Calculated properties

At the HSE06 level, extra O atom at an interstitial site near the amorphous HfO₂/amorphous In₃GaZn₂O₈ interface (0.9 Å into the amorphous HfO2 from interface 1, bonded to 2 Hf + 1 O at charge +1, bonded to 1 Hf + 1 In + 1 Zn at charge -2) (remark: one site in one model) shows a spin-only total magnetic moment of the supercell, charge state +1 of 1 Bohr magnetons, a length of the shortest bond formed by the O atom, with O, in the +1 charge state of 1.3 Å, an IAO partial charge on O (charge state +1) of -0.25 e and a peak single-atom spin from Hirshfeld population analysis, on O, in the +1 charge state of 0.54 Bohr magnetons.
At the ωB97X-D3(BJ) level, the vapor-phase abstraction reaction of BBr₃ with hydrogen atoms producing BBr₂ and HBr shows a length of the first reactant's boron–bromine bond undergoing reaction of 1.89 Å, a MBO(B–Br) for the reacting bond in the first reactant of 1.38 and a q_Hirshfeld(B) in the first reactant of 0.09 e.
At the r2SCAN on PBEsol geometries level, antisite disorder in PtSi (Pnma) (long-range order parameter 0.76, where 1 is ordered and 0 random) (remark: the perfect host distorts too; the lattice partly rebuilt itself on relaxing; a cell changed shape, which a film might not allow) shows a Fermi-level DOS per atom of 0.25 states/(eV atom) and an E − E_perfect per atom of 0.168 eV/atom.
At the r2SCAN level, an N dangling bond (backed by two Si) with added H near the interface of Si2N2O on Si(001) (0.4 Å into the amorphous Si2N2O from interface 1) (remark: one site in one model; one charge is only metastable; a lower structure may be missing; its depth differs with its charge; the same calculation in HSE06 missed its lab check) shows a trap energy ET − EV for the +2/+1 transition, referenced to the Si valence band of -0.22 eV and a trap energy ET − EV for the +2/0 transition, referenced to the Si valence band of -0.44 eV.
At the rev-vdW-DF2//r2SCAN+rVV10 level, bis(1-dimethylamino-2-propoxo)nickel adsorbed on α-cristobalite SiO2(101) with 4.9 single silanols per nm² (coverage 0.61 per nm², intact) (remark: the same calculation in r2SCAN+rVV10 missed its lab check) shows an adsorption energy, negative when adsorption is favourable of -1.66 eV.
At the PBEsol level, disorder due to antisite defects in RhAl (No. 221) (S_LRO = 0.00, versus 1 for the ordered crystal and 0 for random site occupancy) (remark: the lattice partly rebuilt itself on relaxing; a cell changed shape, which a film might not allow; not fully relaxed) shows a root mean square deviation (RMSD) of atomic positions from the lattice sites of 0.82 Å and a largest principal strain against the perfect crystal at equal volume (in any cell, uncertain by up to 2 points) of 14.9 %.
According to LAK on r2SCAN geometries, an In atom (bonded to 6 O; to 7 O without the defect; 2.89 Å from the defect) at interstitial H (charge -1; as a hydroxyl; nearest metals In at 2.4 Å, In at 2.5 Å, Ga at 2.8 Å, In at 2.9 Å and In at 3.0 Å) in amorphous In-Ga oxide (In:Ga = 1:1) (remark: such values missed their lab check, which had only other elements; a learned potential made the glass; it may ionize in a larger cell; metals trap two of the electrons, and in HSE06 such forms are almost never as stable as charge +1; includes a lasting rearrangement of the glass) has a QCC C_Q for In-115 of 92 MHz.
At the ωB97M-V//ωB97X-D3(BJ) level, gaseous NiO⁺ (quartet, cation of: nickel monoxide) (remark: the doublet is spin-contaminated, so the true gap may differ much) shows a ΔEel(quartet → doublet) of 0.42 eV.
According to r2SCAN-D4//ωB97X-D3(BJ), the gas-phase dissociative electron attachment e⁻ + BEtCl2 → BEtCl + Cl⁻ (remark: not checked against measurements) has a thermochemical reaction threshold ΔE(0 K) of 1.52 eV.
According to rev-vdW-DF2, CH₃CH₂CH adsorbed on the N-terminated (101̄1) surface of ε-TaN has a net charge of the adsorbed species by Bader analysis of -0.80 e, a ΔΦ_ads at an area of 1.12 nm² per adsorbate of -0.39 eV and a highest harmonic vibrational frequency of the adsorbate of 3023 1/cm.
According to r2SCAN+rVV10, OH at the clean hexagonal La₂O₃(0001) surface (molecular adsorption, coverage 0.83 nm⁻²) (remark: not checked against measurements) has an adsorption energy, negative when adsorption is favourable of -1.57 eV.
At the ωB97X-D3(BJ) level, gaseous BiMe2⁻ (singlet, anion of: dimethylbismuth) shows a net atomic charge of bismuth in the Hirshfeld scheme of -0.42 e and a Hirshfeld charge q(CH3) of each methyl ligand of -0.29 e.